## LuNi3Cu2 in R3m, (02-21) surface, no spin
DFT-r2SCAN results
surface formation energy: 2.02 J/m2

## Lu2W3O12 in Pbcn
DFT-HSE06 results
calculated direct band gap: 6.34 eV
calculated band gap including spin-orbit coupling: 6.27 eV
theoretical density: 5.21 g/cc
energy above the lowest-energy combination of other phases: -65 meV per atom

## tetragonal Mo4TcAs4 in I4/m
r²SCAN+rVV10 results
average volume per atom: 16.6 Å³/atom

## triclinic CsAg2Te2 in P-1
DFT-r2SCAN results
E_form: -0.53 eV per atom

## CsCuTeS7 in P21
DFT-PBEsol results
average volume per atom: 28.7 Å³/atom

## MnCo2Ga3 in P-3m1
DFT-r2SCAN results
calculated band gap Eg: 0.00 eV

## hexagonal BaSb2Te4 in P63mc
DFT-HSE06 results
calculated band gap Eg: 0.83 eV

## triclinic Cu3Ta2O8(01-1) slab in P-1
r²SCAN+U+rVV10 results
ionisation energy: 6.54 eV

## rhombohedral BiIrMo3O12 in R-3
DFT-r2SCAN results
bulk modulus: 22 GPa

## Cs2Cu3InTe4 in C2/c
r²SCAN+rVV10 results
theoretical density: 6.02 g/cc
cohesive energy of the solid: 3.25 eV per atom

## tetragonal Hf2Ge2SbTe in P4mm
DFT-r2SCAN results
shear elastic modulus: 62 GPa
tensile modulus: 155 GPa

## monoclinic Sc6(CN2)3N4 in C2/m, interstitial He atom
DFT-r2SCAN results
He–host binding energy for a single guest atom: -0.08 eV
excess volume of the cell with one added He atom over the pristine cell: 1.0 Å^3
net cell magnetic moment change ΔM for one added He atom: 0.00 μB